First-principles data

| compound | symmetry | functional | remark | formation energy [eV per atom] |
|---|---|---|---|---|
| CdZn4Se4Te | Imm2 | DFT-r2SCAN | - | -0.8 |
| Al2TaC3 | P-3m1, No. 164 | DFT-HSE06 | - | 0.1 |
| InGa2PAs2 | P3m1, No. 156 | r2SCAN+D3(BJ) | doubtful: it includes the strain energy of another functional's geometry | -0.4 |
| Heusler MgPd2In | - | r2SCAN-L | - | -0.6 |